We ran PBEsol+U on CaCoS₂O₈ (C2/m) (+1% uniaxial strain along [100]) and found that its total magnetic moment per atom is 0.25 μB/atom.
When CoNiB (Aem2) (+0.75% biaxial strain in the (100) plane) is calculated with DFT (PBEsol), the density of states within about 0.4 eV of the Fermi energy is 1.038 states/eV per atom, the highest spin moment of any atom is 0.642 μ_B, the strain-induced change in total energy is 1.380 meV atom⁻¹ and the mean in-plane normal stress in the tension-positive convention is 3.478 GPa.
We ran r²SCAN+SOC on W₂AlC (P6₃/mmc) and found that its formation energy per atom is 0.03 eV per atom.
When Ag2SnSiTe4 (P1) (+3% uniaxial strain along [010]) is calculated with r²SCANh, the calculated bandgap energy is 0.61 eV.